Calculated properties

r²SCAN+rVV10 and r²SCAN gives CsBiSiS4 [P21/c] an electron Frohlich coupling of 2.67, an electron polaron binding of 62 meV, an electron polaron mass of 1.1 m_e and a mean longitudinal polar phonon of 23 meV.
r²SCAN+rVV10 and r²SCAN predicts that monoclinic Bi$_{2}$S$_{3}$ [C2/m] has an electron Frohlich coupling of 1.14, an electron polaron binding of 29 meV, an electron polaron mass of 0.47 m_e and a mean longitudinal polar phonon of 26 meV.
r2SCAN predicts that KNaSi2O5 [P21/c] has an electron Frohlich coupling of 3.19, an electron polaron binding of 169 meV, an electron polaron mass of 0.95 m_e, a hole Frohlich coupling of 11.3 and a mean longitudinal polar phonon of 50 meV.
r2SCAN gives Nb12WO33 [C2] an electron Frohlich coupling of 2.37, an electron polaron binding of 199 meV and a mean longitudinal polar phonon of 81 meV.